DFT results

At the r2SCAN meta-GGA level, Li4Si3O8 (space group I-4) shows a crystallographic density D_x of 2.63 g cm⁻³, a decomposition energy (negative if stable) of 64 meV/atom and a cohesive energy E_c of 5.60 eV atom⁻¹.
At the rev-vdW-DF2 level, YHCl2 (space group P63/mmc) shows a crystallographic density D_x of 3.43 g cm⁻³ and a decomposition energy (negative if stable) of -50 meV/atom.